Computed values

Within LDA, planar-constrained hexagonal h-ZnO with 16.7% of the cations replaced by Na and 16.7% by Al (unstressed, disorder represented by a single Zn<sub>32</sub>Na<sub>8</sub>Al<sub>8</sub>O<sub>48</sub> quasirandom cell) (remark: not checked against measurements) is found to have a lattice constant a of 3.421 Å and a lattice constant c of 4.294 Å.
Within r²SCAN+rVV10, perovskite SrTiO3 with 1 C for Ti in 4 formula units (stress-free, space group P1) (remark: not checked against measurements) is found to have a largest displacement of O from its ideal site of 0.58 Å.
Within RPBE//rev-vdW-DF2, the reaction SiFI2* → SiFI* + I* on Si-terminated NiSi2(111) is found to have an activation barrier from the adsorbed reactant of 0.74 eV.
RuF5* + BH2* → RuF4* + BH2F* on Ru(0001) was studied in rev-vdW-DF2 (remark: further bonds break past the saddle), where its Ru-F distance in the transition state (breaking bond) equals 2.06 Å, its F-B distance in the transition state (forming bond) equals 2.06 Å, its magnitude of the transition state's imaginary frequency (rigid slab) equals 126 cm-1, its net Bader charge on the adsorbate in the transition state equals -1.43 e and its zero-point correction to the forward barrier equals 0.00 eV.
monoclinic (P21/c) HfO2 (stress-free) was studied in r2SCAN, where its mean static permittivity (at fixed strain) equals 17.6, its lowest principal static permittivity (at fixed strain) equals 14.6, its middle principal static permittivity (at fixed strain) equals 18.3 and its highest principal static permittivity (at fixed strain) equals 20.1.
The etch step *ZnF2 + HF(g) → *ZnF2-F + H (on 1 O) (HF splitting its H-F bond) on fluorine-passivated wurtzite ZnO(10-10) with 11.9 fluorine atoms per nm² (cell area 1.34 nm²) was studied in RPBE//r²SCAN+rVV10 (remark: not checked against measurements; an adsorbed atom ends beneath the surface; other bonds change too; the surface is metastable, as it has a lower form), where its energy of the same dissociation (from the separated reactants to its lowest product found, which may be bonded otherwise than in the equation) equals -0.19 eV.
Within harmonic transition-state theory on r²SCAN+rVV10//rev-vdW-DF2, the reaction Rh(acac)* + H* → Rh* + Hacac* on Rh(211) (Hacac: acetylacetone (enol), acac: acetylacetonate) (remark: the same calculation in rev-vdW-DF2 missed its lab check on barriers; the saddle is only one stage's, and another may be higher; DFT didn't follow the whole path; the slab's lower magnetic state isn't used) is found to have a log10 of the forward rate constant in s⁻¹ (200 °C, per site at unit coverages) of 1.5, a log10 of the forward rate constant in s⁻¹ (300 °C, per site at unit coverages) of 3.6, a log10 of the forward rate constant in s⁻¹ (400 °C, per site at unit coverages) of 5.0 and a log10 of the backward rate constant in s⁻¹ (300 °C, per site at unit coverages) of 8.0.
The reaction Ru(dmbd)(CO)3 → Ru(dmbd)(CO)2* + CO* (dissociative adsorption; dmbd = 2,3-dimethylbutadiene) on clean Ta(110) (surface supercell of 1.23 nm²) was studied in RPBE//r²SCAN+rVV10 (remark: r2SCAN+rVV10 missed its lab check on barriers), where its activation barrier (from the adsorbed state) equals 0.20 eV, its transition-state energy (relative to the separated reactants) equals -3.85 eV and its reverse barrier equals 0.59 eV.
gaseous YOF (name: fluorooxoyttrium) was studied in B2GP-PLYP-D3(BJ)//ωB97X-D3(BJ) (remark: not checked against measurements), where its vertical ionization energy equals 9.24 eV, its adiabatic ionization energy equals 8.66 eV, its vertical electron affinity equals 1.15 eV, its adiabatic electron affinity equals 1.24 eV and its anion vertical detachment energy equals 1.27 eV.
the reaction CH3NC* + O* → CH2NC* + OH* on Cu(111) was studied in harmonic transition-state theory on r²SCAN+rVV10//rev-vdW-DF2 (remark: the same calculation in rev-vdW-DF2 missed its lab check on barriers), where its log10 of the forward rate constant in s⁻¹ (200 °C, per site at unit coverages) equals 7.0, its log10 of the forward rate constant in s⁻¹ (300 °C, per site at unit coverages) equals 7.9, its log10 of the forward rate constant in s⁻¹ (400 °C, per site at unit coverages) equals 8.5 and its log10 of the backward rate constant in s⁻¹ (300 °C, per site at unit coverages) equals 9.9.
Within r2SCAN, the complex formed by P replacing Si and an O monovacancy (PSi–VO) in α-quartz O<sub>2</sub>Si (ground-state configuration in each charge state) (remark: not checked against measurements) is found to have a relaxation volume (charge +1, Fermi level at the valence band top) of -19.9 Å³, a relaxation volume (charge +1, Fermi level at the conduction band bottom) of -5.0 Å³, a slope of the formation energy with tensile biaxial strain in the (001) plane (charge +1, Fermi level at the valence band top) of 82 meV/%, a slope of the formation energy with tensile strain under uniaxial stress along [100] (charge +1, Fermi level at the valence band top, minimum over orientations) of 14 meV/% and a slope of the formation energy with tensile strain under uniaxial stress along [100] (charge +1, Fermi level at the valence band top, maximum over orientations) of 69 meV/%.
the aqueous cleavage of the In-O bond of In(OH)F(H2O)-OIn(OH)2(H2O) (a cluster model of In2O3) by acid hydrolysis with H3O⁺ (3 further explicit waters, etchant at 1 mol/L, hydrolysis) was studied in ωB97M-V/SMD//B3LYP-D4 (remark: this method missed its lab check; includes the metal's uptake of water; the metal may hold too few waters; forms with a further bridge, which can be much lower, were left out), where its electronic energy of the reactant complex relative to the separated reactants equals -164.6 kJ/mol, its electronic energy of the transition state relative to the separated reactants (In-O breaks) equals -107.5 kJ/mol and its electronic energy of the product complex relative to the separated reactants equals -122.9 kJ/mol.
an isolated neutral N–Hg atom pair (most stable electronic state found) was studied in scalar-relativistic r²SCAN, where its energy of the next electron configuration found above the lowest (0.5 Å apart) equals 0.49 eV, its energy of the next electron configuration found above the lowest (1.6 Å apart) equals 0.61 eV, its energy of the next electron configuration found above the lowest (1.8 Å apart) equals 0.20 eV and its energy of the next electron configuration found above the lowest (2 Å apart) equals 0.86 eV.
A C atom (bonded to 2 H and 2 C; 2.9 Å above the adsorbate-free surface's top heavy atom) of intact adsorbed butanal on bare TiN(100) (coverage 0.86 per nm²) was studied in PBEsol ΔSCF on r²SCAN+rVV10 geometries (remark: not checked against measurements; the hole is probably overscreened in this small cell), where its core-level C 1s binding-energy shift (relative to C bonded to 2 H and 2 C in gaseous butanal, 1.52 and 1.52 Å from its heavy neighbours, after adding the adsorbate-free surface's work function) equals -2.58 eV.
Randomly located molybdenum vacancy defects (V_Mo) in Mo<sub>5</sub>Si<sub>3</sub> (space group I4/mcm, no. 140) (concentration 10% on the molybdenum sublattice, 6.2 per 100 sites overall) was studied in PBEsol, where its shortest distance from Si to the nearest Si equals 2.33 Å, its shortest distance from Si to the nearest Mo equals 2.44 Å and its shortest distance from Mo to the nearest Mo equals 2.39 Å.
The reaction MoO2(acac)2 → MoO2(acac)* + acac* (MoO2(acac)2 = bis(acetylacetonato)dioxomolybdenum) on amorphous TiO<sub>2</sub> with 4.1 OH/nm² (surface cell area 1.46 nm², p = 10 Pa) was studied in transition-state theory on r²SCAN+rVV10 (remark: this method missed its lab check on sticking probabilities; a higher saddle may lie on the way; a lower, reacted state exists; an unconfirmed saddle; an upper limit; one patch of a glass that a learned potential made), where its Arrhenius activation energy of the reaction from the adsorbed state (250 °C) equals 0.64 eV, its log10 of the prefactor of the reaction from the adsorbed state in s⁻¹ (250 °C) equals 12.1, its log10 of the rate constant of the reaction from the adsorbed state in s⁻¹ (250 °C) equals 5.9, its log10 of the reverse rate constant in s⁻¹ (250 °C) equals 3.9 and its log10 of the forward rate per site in s⁻¹, ignoring the reverse reaction (250 °C) equals 4.1.
Within r²SCAN+rVV10, gadolinium-doped ZrO<sub>2</sub>, antipolar orthorhombic phase (Pbca), 6.25% of cation sites doped, 1.56% of oxygen sites vacant as compensation (in-plane lattice fixed to the polar phase's (001) plane at +3% biaxial strain, most stable orientation of this phase, one Zr<sub>30</sub>Gd<sub>2</sub>O<sub>63</sub> special quasirandom structure) is found to have an effective coordination number of Gd of 6.4, a mean bond length of Gd of 2.314 Å, an effective coordination number of Zr of 6.6, a mean bond length of Zr of 2.165 Å, an effective coordination number of O of 3.4 and a mean bond length of O of 2.168 Å.
An In atom (neighbours O at 2.11, 2.12, 2.12, 2.19, 2.30 and 2.33 Å; nearest metal Zn at 3.17 Å) in amorphous oxide with a metal composition of In:Ga:Zn = 3:1:2 (melt-quench model no. 3, without defects) was studied in LAK ΔSCF on r²SCAN geometries (remark: not checked against measurements; a learned potential made the glass), where its core-level In 3d binding-energy shift (relative to its element's mean in the defect-free film) equals -0.32 eV.
Within PBE0-D3(BJ)/SMD//B3LYP-D4, the aqueous cleavage of the Si-N bond of Si(NHSiH3)2(OH)-NHSiH3 (a cluster model of silicon nitride) by HF with H3O⁺ (3 further explicit waters, etchant at 1 mol/L, its parts already together, associative path) (remark: this method missed its lab check; the change with temperature is unreliable; ωB97M-V's Si-N barriers are far below those from measured etch rates) is found to have a log10 of the Eyring rate per bond in s⁻¹ (80 °C, 1 mol/L of preassociated etchant) of 5.9.
Within LAK on r²SCAN geometries, an O atom (bonded to 3 Ga; 3.25 Å from the defect) at interstitial H (charge -1; as a hydroxyl; nearest metals Ga at 2.4 Å, Ga at 2.4 Å, Ga at 2.5 Å, Ga at 2.8 Å and Ga at 3.2 Å) in non-crystalline Ga<sub>2</sub>O<sub>3</sub> (remark: such values missed their lab check; a learned potential made the glass; metals trap two of the electrons, and in HSE06 such forms are almost never as stable as charge +1; includes a lasting rearrangement of the glass) is found to have a quadrupole coupling C_Q of ¹⁷O of 6.00 MHz.
The complex formed by O replacing N and a N monovacancy (ON–VN) in β-N<sub>4</sub>Si<sub>3</sub> (charge -1, spin 1/2, on the N site with 3 Si at a mean 1.73 Å and the N site with 3 Si at a mean 1.74 Å, about Cs symmetry, nucleus: Si with 2 N at 1.90 to 1.91 Å and 2 Si at 2.33 Å, with the most spin) was studied in HSE06 (remark: the isotropic part lacks core polarization), where its isotropic ²⁹Si hyperfine coupling a equals -252 MHz and its axial ²⁹Si hyperfine coupling b (A∥ = a + 2b) equals -70.1 MHz.
Within HSE06, a vacancy of O in theta-Al2O3 (space group C2/m) (charge -1, spin 1/2, on the O site with 3 Al at a mean 1.79 Å, about Cs symmetry, nucleus: O with 4 Al at 1.79 to 2.07 Å, 2.07 Å from the atom with the most spin, mean of 2 alike) is found to have a principal ¹⁷O hyperfine value (smallest in size) of -41.7 MHz, a principal ¹⁷O hyperfine value (middle in size) of -41.8 MHz, a principal ¹⁷O hyperfine value (largest in size) of -52.0 MHz and a core-polarization part of the isotropic ¹⁷O hyperfine coupling of 1.86 MHz.
Within DD-RSH-CAM, interstitial B in beta-MoSi2 (space group P6222) (remark: a lower state may be missing; a charge may not be stable; this method missed its lab check) is found to have a highest stable charge of 3 e.
Within r2SCAN, an O atom (neighbours Ga at 1.80 Å (which has 4 O), Zn at 1.90 Å (4 O), Zn at 2.01 Å (4 O); 1.72 Å from the defect) at an O vacancy (charge +2; the missing O was bonded to 1 In, 1 Ga and 1 Zn; nearest metals Zn at 1.7 Å, In at 2.3 Å, Ga at 2.3 Å, Ga at 3.3 Å and Zn at 3.5 Å) in InGaZnO<sub>4</sub> (amorphous, low density, 4.75 g/cm³) (remark: such values missed their lab check; a learned potential made the glass) is found to have a quadrupole coupling C_Q of ¹⁷O of 5.48 MHz and a field-gradient asymmetry η of 0.69.
An O atom (bonded to 4 In; 3.01 Å from the defect) at an O vacancy holding two H (charge +2; as one H on metal and a hydroxyl; the missing O was bonded to 4 In; nearest metals In at 2.1 Å, In at 2.5 Å, In at 2.8 Å, In at 2.9 Å and In at 3.5 Å) in non-crystalline In<sub>2</sub>O<sub>3</sub> was studied in LAK on r²SCAN geometries (remark: such values missed their lab check; a learned potential made the glass), where its quadrupole coupling C_Q of ¹⁷O equals 0.95 MHz.
Within r2SCAN, H replacing O (HO) in bixbyite O<sub>3</sub>Sc<sub>2</sub> is found to have a unpaired electrons (charge +1) of 0.0, a unpaired electrons (charge 0) of 1, a unpaired electrons (charge -1) of 0.0 and a local moment on the H atom (charge 0, in its PAW sphere) of -0.01 μB.
Within r²SCAN+rVV10//rev-vdW-DF2, Mo(CO)6* → Mo(CO)5* + CO* on Mo(321) (remark: the same calculation in rev-vdW-DF2 missed its lab check; no saddle, as the path falls straight to the products) is found to have an energy of the proposed path's top above the adsorbed reactant of 0.20 eV and an energy of the proposed path's top relative to the gas-phase reactant of -5.76 eV.
Within r²SCAN+rVV10, the reaction Si-O + HF → Si-F + H-O of one molecule with one Si-O bond in amorphous Si<sub>44</sub>O<sub>66</sub> (SiOₓ, x = 1.5) (single representative bond, d(Si–O) = 1.63 Å, ∠Si–O–Si = 146°, attacked Si bonded to 3 O + 1 Si, leaving O to 2 Si) (remark: this method missed its lab check on reaction energies; the glass is a bond-switching model) is found to have a free energy of reaction (each gas at 1 bar, 25 °C) of 0.61 eV, a free energy of reaction (each gas at 1 bar, 400 °C) of 1.17 eV and a free energy of reaction (each gas at 1 bar, 900 °C) of 1.88 eV.
Within a collision-limit estimate on CCSD(T)//PBE0-D3(BJ), the gas-phase reaction Hf(OMe)3(OtBu) → Hf(OMe)3 + OtBu (remark: not checked against measurements) is found to have a log10 of an upper bound on the high-pressure rate constant in s⁻¹ (200 °C) of -35.0, a log10 of an upper bound on the high-pressure rate constant in s⁻¹ (300 °C) of -25.1 and a log10 of an upper bound on the high-pressure rate constant in s⁻¹ (400 °C) of -18.1.
V_O–H complex near the a-HfO<sub>2</sub>/a-InGaZn<sub>4</sub>O<sub>7</sub> interface (distance from interface 1 into the amorphous HfO<sub>2</sub>: 0.2 Å) was studied in HSE06 (remark: one site in one model; the defect moves or rebonds away from this site; a lower structure may be missing; the passivant doesn't stay bonded at the defect; includes a wider rearrangement of the stack; not checked against measurements), where its passivation reaction energy (negative if exothermic) exchanging atoms with H2 molecules (Fermi level at mid-gap of amorphous InGaZn4O7) equals -1.52 eV.
Within r²SCAN ΔSCF on HSE06 geometries, a Ga atom (bonded to 5 O at 1.87 to 2.10 Å; 1.1 Å into the amorphous InGaZnO4 from the interface) in a stack of bilayer of a-Al<sub>2</sub>O<sub>3</sub> on top of a-InGaZnO<sub>4</sub> (remark: atoms' shifts narrowly missed their lab check; one small model of the interface) is found to have a core-level Ga 2p binding-energy shift (relative to the mean line inside the amorphous InGaZnO4) of 0.26 eV.
Within optB86b-vdW, an antiparallel bilayer of HfSe2 sliding from AbC AcB to AbC BaC stacking (at -2% biaxial strain, sites lettered from the bottom, anions in capitals) (remark: not checked against measurements; rough, as the gap is nearly or fully closed) is found to have a change in the electrostatic potential step (vacuum above minus below) of -185.2 mV and a switchable 2D polarization (half the magnitude of the change in the vertical dipole per area) of 0.820 pC/m.